CoSn (10-10) (P6/mmm) on top of zinc germanium nitride (120) (Pna2$_1$) | r²SCAN+rVV10 | minimum atom–atom distance between film and substrate: 1.91 Å | interface dipole (ID): -0.576 eV
manganese aluminum (101) (P4/mmm) on top of potassium selenide (111) (Fm-3m) | r²SCAN+rVV10 | minimum atom–atom distance between film and substrate: 3.36 Å | interface dipole (ID): 1.59 eV
Ru$_2$B$_3$ (10-12) (P6$_3$/mmc) on top of Rb$_2$HgO$_2$ (110) (I4/mmm) | r²SCAN+rVV10 | minimum atom–atom distance between film and substrate: 1.30 Å | interface dipole (ID): 2.21 eV
titanium ditelluride (0001) (P-3m1) on top of lanthanum niobate (110) (C2/c) | r²SCAN+rVV10 | minimum atom–atom distance between film and substrate: 3.09 Å | interface dipole (ID): 0.360 eV
P63/mmc AlTi4N3(0001) on Imma Zn2SnO4(011) [spinel (111)], fit 2 | r²SCAN+rVV10 | minimum atom–atom distance between film and substrate: 2.03 Å | interface dipole (ID): -0.393 eV
iridium oxide (100) (P4$_2$/mnm) on top of ceria (110) (Fm-3m) | r²SCAN+rVV10 | minimum atom–atom distance between film and substrate: 1.90 Å | interface dipole (ID): 2.43 eV
Fm-3m Au(111) on Pmc21 AlGaN2(010) [wurtzite (10-10)] | r²SCAN+rVV10 | minimum atom–atom distance between film and substrate: 2.18 Å | interface dipole (ID): 0.540 eV
P3221 SiO2(10-11) on P42/mnm TiO2(100), fit 2 | r²SCAN+rVV10 | minimum atom–atom distance between film and substrate: 1.60 Å
P63/mmc Re(10-10) on C2/c Li3TaO4(001) | r²SCAN+rVV10 | minimum atom–atom distance between film and substrate: 2.06 Å | interface dipole (ID): 1.20 eV
aluminum (100) (Fm-3m) on top of zinc silicon nitride (010) (Pna2$_1$) | r²SCAN+rVV10 | minimum atom–atom distance between film and substrate: 1.90 Å | interface dipole (ID): 0.192 eV
titanium monoselenide (10-10) (P6$_3$/mmc) on top of yttrium tantalate (11-1) (P2/c) | r²SCAN+rVV10 | minimum atom–atom distance between film and substrate: 2.02 Å | interface dipole (ID): 0.450 eV
zirconium dihydride (101) (I4/mmm) on top of barium nickelate (10-10) (P6$_3$/mmc) | r²SCAN+rVV10 | minimum atom–atom distance between film and substrate: 1.98 Å | interface dipole (ID): 1.09 eV
Im-3m V(111) on Fm-3m Rb2SnCl6(111) | r²SCAN+rVV10 | minimum atom–atom distance between film and substrate: 2.47 Å | interface dipole (ID): 0.0839 eV
Amm2 BaTiO3(100) on Fm-3m Xe(100) | r²SCAN+rVV10 | minimum atom–atom distance between film and substrate: 3.51 Å
Pd$_2$B (010) (Pnnm) on top of InGaSb$_2$ (112) (P-4m2) [zincblende (110)] | r²SCAN+rVV10 | minimum atom–atom distance between film and substrate: 2.41 Å | interface dipole (ID): 0.124 eV
diplatinum silicide (101) (I4/mmm) on top of CaMg$_2$Sb$_2$ (0001) (P-3m1) | r²SCAN+rVV10 | minimum atom–atom distance between film and substrate: 2.51 Å | interface dipole (ID): 1.38 eV
zirconium diboride (0001) (P6/mmm) on top of barium chloride (001) (Pnma), fit 3 | r²SCAN+rVV10 | minimum atom–atom distance between film and substrate: 2.68 Å | interface dipole (ID): 3.18 eV
silver (100) (Fm-3m) on top of Ba$_3$P$_2$O$_8$ (0001) (R-3m), fit 2 | r²SCAN+rVV10 | minimum atom–atom distance between film and substrate: 3.01 Å | interface dipole (ID): 1.51 eV
Ba$_4$As$_2$O (001) (I4/mmm) on top of silica (110) (I-42d) | r²SCAN+rVV10 | minimum atom–atom distance between film and substrate: 2.29 Å | interface dipole (ID): -2.18 eV
AuZn (110) (Pm-3m) on top of bismuth telluride (0001) (R-3m), fit 2 | r²SCAN+rVV10 | minimum atom–atom distance between film and substrate: 2.93 Å | interface dipole (ID): 0.405 eV
platinum manganese (001) (P4/mmm) on top of indium phosphide (100) (F-43m), fit 2 | r²SCAN+rVV10 | minimum atom–atom distance between film and substrate: 2.36 Å
gold (110) (Fm-3m) on top of copper aluminum ditelluride (110) (I-42d) | r²SCAN+rVV10 | minimum atom–atom distance between film and substrate: 2.58 Å | interface dipole (ID): 0.193 eV
aluminum (110) (Fm-3m) on top of barium zincate (01-12) (P3$_1$21) | r²SCAN+rVV10 | minimum atom–atom distance between film and substrate: 1.71 Å | interface dipole (ID): 0.597 eV
Pm-3m NdCd(100) on Fm-3m SnF3(100) | r²SCAN+rVV10 | minimum atom–atom distance between film and substrate: 2.25 Å | interface dipole (ID): -1.41 eV